Calculated properties

PBEsol gives rutile-type manganese(II) fluoride a largest on-site spin moment of 4.871 μB. Experimentally, MnF2 (P42/mnm) has an ordered moment of 4.98 μB (rutile, for Mn, extrapolated to 0 K). PBE+U gives Ruddlesden-Popper K3Mn2F7 a largest on-site spin moment of 4.650 μB. PBEsol predicts that La2Mn2O7 (Fd-3m, no. 227) has a largest on-site spin moment of 2.474 μB, a Poisson's ratio from the Hill-averaged bulk and shear moduli of 0.294, a v_L (polycrystal) of 7.013 km s⁻¹, a polycrystalline shear wave velocity of 3.785 km s⁻¹ and a Θ_D (elastic) of 548.8 K. PBE+U gives Mg2EuCo9 (P63/mmc) a largest on-site spin moment of 6.690 μB.